First-principles data

Compound  Space group  Method  Electron effective mass [m₀]
CsLiSn2O3  R-3c, rhombohedral  r²SCAN+rVV10  0.58
Cu2Hg2AsI3  P-4m2, tetragonal  DFT-r2SCAN  0.07
TlCrSn2Se6  C2/m, monoclinic  r²SCAN+rVV10  0.45
Lu2CBr2  R-3m, rhombohedral  DFT-r2SCAN  0.50
CuAuI2  C2/m, monoclinic  r²SCAN+rVV10  0.39
LaCuTeS  P21/c  DFT-r2SCAN  0.47
CaMgGe  Pnma, orthorhombic  r²SCAN+rVV10  0.56
KSH  R3m, rhombohedral  r²SCAN+rVV10  0.40
Ba2FeTaO6  P4/mmm  DFT-r2SCAN  0.47
Ba2PbThO6  R-3, rhombohedral  DFT-r2SCAN  0.60
Mg2CdAs2  P3m1  r²SCAN+rVV10  0.22
NaCuO2  C2/m, monoclinic  DFT-r2SCAN  0.92
Be2SnS4  I-4, tetragonal  DFT-r2SCAN  0.40
BaIn2Te4  Ama2  r²SCAN+rVV10  0.43
ordered Cd0.5Zn0.5SiO3  C2/c, monoclinic  DFT-r2SCAN  0.41
AgZn2GaTe4  I-4, tetragonal  r²SCAN+rVV10  0.11